[r²SCAN+rVV10] m-phase Hf0.5Zr0.5O2 with P21/c symmetry, clamped to the polar phase's (101) plane at +3% biaxial strain, in its own lowest orientation, one quasi-random Hf16Zr16O64 cell: CN_eff(Hf) = 6.7, average bond length lav of Hf = 2.117 Å, CN_eff(Zr) = 6.7, average bond length lav of Zr = 2.128 Å, CN_eff(O) = 3.4, average bond length lav of O = 2.120 Å